Calculated properties

With DD-r2SCANH, we obtain for Al2Si3O8F2 [Cm] an excess of the least direct gap over the band gap by DD-r2SCANH of 0.02 eV.

Calculations on RbHgF4 [I41/a] with r²SCAN yield a density of 5.87 g/cm³ and a cohesive energy of 2.70 eV/atom.

With r²SCAN, we obtain for TlK2H3S3 [R3] a volume of 23.1 Å³/atom.

Calculations on BaRa2Br6 [I4/mmm] with r2SCAN+rVV10 yield a volume of 39.3 Å³/atom.

Calculations on Hf2TiO6 [P21/c] (no spin) with HSE06 yield an energy of formation of -3.46 eV/atom.

With r2SCAN+U, we obtain for AlFeY2O6 [P21/c] a largest atomic moment of 4.00 μB, a magnetisation of 0.00 T and a lead of parallel spins over the best other order of -7.3 meV per magnetic atom.

Calculations on Li11O2Br7 [I4/mmm] with PBE yield a volume of 17.1 Å³/atom.

Calculations on WCrBa2O6 [I4/mmm] with r2SCAN+U+rVV10 yield a largest atomic moment of 2.38 μB, a magnetisation of 0.00 T and a lead of parallel spins over the best other order of -85.8 meV per magnetic atom.

With r2SCAN+U, we obtain for Cs2Ge2O5 [I213] a volume of 20.6 Å³/atom.

With r2SCAN+rVV10, we obtain for Tl5Se2Br [I4/mcm] a net moment of 0.00 μB/atom.

With HSE06, we obtain for Mn3SiO8 [Cmmm] a computed band gap of 2.03 eV.

With PBE, we obtain for Cr2ZrH [C2/m] a density of 6.80 g/cm³, an energy above competing phases of 146 meV/atom, a cohesive energy of 4.26 eV/atom and a states at Fermi level of 0.58 per eV per atom.

With LDA against the same structure, we obtain for aluminium fluoride (AlF3) [Cmmm] (compare: structure) an energy in LDA above the lower structure in its try's report of 53 meV per atom.

Calculations on CdBaSi [P-6m2] with PBEsol yield an energy of formation of -0.36 eV/atom.

Calculations on TaNCl [Pmmn] with r2SCAN+rVV10 yield a net moment of 0.00 μB/atom.

Calculations on barium monosilicide (BaSi) [Cmcm] with PBE yield a net moment of 0.00 μB/atom.